Calculated properties

CaRh6Si3As (P-6m2) was studied in DFT (r2SCAN), where its per-atom electron population of the occupied Rh(4d) states equals 8.4, its centre of gravity of the occupied Rh 4d states with respect to the Fermi energy equals -2.91 eV, its per-atom electron population of the occupied Si(3p) states equals 2.7, its centre of gravity of the occupied Si 3p states with respect to the Fermi energy equals -4.10 eV, its per-atom electron population of the occupied As(4s) states equals 1.5 and its centre of gravity of the occupied As 4s states with respect to the Fermi energy equals -12.89 eV.

tetragonal Ti2Mo2Rh (I4/mmm) was studied in DFT (r2SCAN), where its modulus of rigidity (G) equals 98.4 GPa, its Young's modulus E equals 256 GPa, its Poisson ratio (ν) equals 0.30, its density equals 8.49 g/cm³, its bulk modulus (K) equals 213 GPa and its universal elastic anisotropy index equals 0.11.